First-principles data

transition-state theory on ωB97M-V//r2SCAN+rVV10 gives MoO2Cl2 adsorbed on a full inhibitor layer of acetylacetone (enol) (bound by Hacac + OH* → C5H7O2* + H2O; 3.3 per nm²), less one molecule per cell, on amorphous HfO2 film surface with an areal OH density of 6.7/nm² (1.19 nm² cell, gas at 10 Pa) (remark: not checked against measurements; one patch of a glass that a learned potential made; with estimated vibrations) a log10 of the equilibrium fractional coverage of the molecular (non-dissociated) precursor state at 400 °C, ignoring its reactions of -4.3. transition-state theory on rev-vdW-DF2//r2SCAN+rVV10 predicts that tricarbonyl(trimethylenemethane)ruthenium adsorbed on a full inhibitor layer of pivalic acid (bound by tBuCOOH + OH* → C5H9O2* + H2O; 2.8 per nm²) on amorphous SiO2 film surface with an areal OH density of 4.1/nm² (1.45 nm² cell, gas at 10 Pa) (remark: not checked against measurements; one patch of a glass that a learned potential made; the slab has a lower form; with estimated vibrations) has a log10 of the equilibrium fractional coverage of the molecular (non-dissociated) precursor state at 250 °C, ignoring its reactions of -9.1. transition-state theory on optB88-vdW//r2SCAN+rVV10 predicts that dicarbonyl(cyclopentadienyl)(ethyl)ruthenium adsorbed on β-Si3N4(0001) with surface group densities of 6.0 nm⁻² (OH) and 6.0 nm⁻² (NH) (1.50 nm² cell, gas at 10 Pa) (remark: not checked against measurements; the slab has a lower form) has a log10 of the equilibrium fractional coverage of the molecular (non-dissociated) precursor state at 250 °C, ignoring its reactions of -6.6. transition-state theory on optB88-vdW//r2SCAN+rVV10 predicts that NH3 adsorbed on a full inhibitor layer of (dimethylamino)trimethylsilane (bound by SiMe3(NMe2) → SiC5H14N* + ½ H2; 1.9 per nm²) on bare Ru(0001) (1.57 nm² cell, gas at 10 Pa) (remark: r2SCAN+rVV10 missed its lab check on layers' densities and losses) has a log10 of the equilibrium fractional coverage of the molecular (non-dissociated) precursor state at 250 °C, ignoring its reactions of -5.9. transition-state theory on optB88-vdW//r2SCAN+rVV10 gives tetrakis(tert-butoxo)hafnium adsorbed on a full inhibitor layer of (dimethylamino)trimethylsilane (bound by SiMe3(NMe2) → SiC5H14N* + ½ H2; 2.0 per nm²) on clean tungsten (110) surface (1.48 nm² cell, gas at 10 Pa) (remark: not checked against measurements; with estimated vibrations) a log10 of the equilibrium fractional coverage of the molecular (non-dissociated) precursor state at 250 °C, ignoring its reactions of -7.5. transition-state theory on rev-vdW-DF2//r2SCAN+rVV10 predicts that WCl5 adsorbed on a full inhibitor layer of aniline (bound by aniline + OH* → C6H6N* + H2O; 4.5 per nm²) on amorphous Al2O3 film surface with an areal OH density of 7.2/nm² (1.11 nm² cell, gas at 10 Pa) (remark: not checked against measurements; one patch of a glass that a learned potential made; the slab has a lower form; with estimated vibrations) has a log10 of the equilibrium fractional coverage of the molecular (non-dissociated) precursor state at 400 °C, ignoring its reactions of -10.6. transition-state theory on optB88-vdW//r2SCAN+rVV10 predicts that bis(ethylcyclopentadienyl)ruthenium adsorbed on a full inhibitor layer of pivalic acid (bound by tBuCOOH → C5H9O2* + ½ H2; 3.4 per nm²) on clean copper (111) surface (1.48 nm² cell, gas at 10 Pa) (remark: not checked against measurements; with estimated vibrations) has a log10 of the equilibrium fractional coverage of the molecular (non-dissociated) precursor state at 250 °C, ignoring its reactions of -8.2. transition-state theory on r2SCAN+rVV10 predicts that tetrakis(dimethylamido)molybdenum adsorbed on a full inhibitor layer of aniline (bound by aniline → C6H6N* + ½ H2; 4.5 per nm²) on bare TiN(100) (1.78 nm² cell, gas at 10 Pa) (remark: not checked against measurements; its electronic state is in doubt; with estimated vibrations) has a log10 of the equilibrium fractional coverage of the molecular (non-dissociated) precursor state at 250 °C, ignoring its reactions of -9.2. transition-state theory on HSE06-D3(BJ)//r2SCAN+rVV10 gives bis(2,4-dimethylpentadienyl)ruthenium adsorbed on Si(100)-2×1:H, with a single H on every dimer atom (1.18 nm² cell, gas at 10 Pa) (remark: not checked against measurements; crowded by its periodic images) a log10 of the equilibrium fractional coverage of the molecular (non-dissociated) precursor state at 250 °C, ignoring its reactions of -7.3. transition-state theory on optB88-vdW//r2SCAN+rVV10 predicts that MoO2Cl2 adsorbed on amorphous InGaZnO4 film surface with an areal OH density of 6.9/nm² (1.16 nm² cell, gas at 10 Pa) (remark: not checked against measurements; one patch of a glass that a learned potential made; the adsorbed molecule has a nearly broken bond; the slab has a lower form) has a log10 of the equilibrium fractional coverage of the molecular (non-dissociated) precursor state at 250 °C, ignoring its reactions of 0.0. transition-state theory on HSE06-D3(BJ)//r2SCAN+rVV10 predicts that bis(ethylcyclopentadienyl)ruthenium adsorbed on a full inhibitor layer of bis(dimethylamino)dimethylsilane (bound by SiMe2(NMe2)2 + H* → SiC4H12N* + C2H7N; 1.4 per nm²), less one molecule per cell, on Cu2O(100) slab with 5.6 bridge-bonded OH per nm² (native Cu oxide model) (1.43 nm² cell, gas at 10 Pa) (remark: not checked against measurements; with estimated vibrations) has a log10 of the equilibrium fractional coverage of the molecular (non-dissociated) precursor state at 250 °C, ignoring its reactions of -1.4.